Computed values

Calculations on RuP in Pnma with DFT (r2SCAN) yield a magnetic moment per atom of 0.00 μB per atom.
With DFT (PBE), we obtain for HfGe in Fm-3m a magnetic moment per atom of 0.00 μB per atom.
With r²SCAN+rVV10, we obtain for C$_{6}$H$_{16}$NBr in P2$_{1}$ a magnetic moment per atom of 0.00 μB per atom.
With r²SCAN+rVV10, we obtain for CaBe$_{4}$SiAs$_{2}$ in R-3m a magnetic moment per atom of 0.00 μB per atom.